Compound & Symmetry & System & Functional & Density of states within about 0.2 eV of the Fermi level [states/eV per atom] \\
\hline
(100)-oriented BaCu$_2$Sb$_2$ surface & P4/nmm, no. 129 & slab thickness = 9.3 Å & HISS & 0.349 \\